Computed values

When monoclinic CoCuNi2 (P2/m) is calculated with r2SCAN meta-GGA, the mixing energy relative to CoNi3 and CoCu3 in the R-3m structure is 47.14 meV atom⁻¹, the Hill-averaged Poisson ratio is 0.320, the longitudinal sound velocity v_l (polycrystalline) is 5.805 km s⁻¹, the transverse sound velocity v_t of the polycrystalline aggregate is 2.986 km s⁻¹ and the Debye temperature from elastic constants is 450.4 K.